Calculated properties

Task: estimate the HSE06+D3(BJ) result for AsSe3S2F (P1) (remark: doubtful: the cell and its end members may not have kept one structure).
Answer: excess enthalpy over a mechanical mixture of P1 AsS5F and P1 AsSe5F 10.35 meV per atom